First-principles data

## Pb2GaK in P4/mmm
r2SCAN+rVV10 results
volume: 33 Å³/atom

## SnHgTl2S4 in I-42m
r2SCAN+rVV10 results
volume: 25 Å³/atom

## In2Tl2SeS3 in P-3m1
r2SCAN+rVV10 results
volume: 24 Å³/atom

## Y2Si2O22P6 in R-3c
r2SCAN results
volume: 15 Å³/atom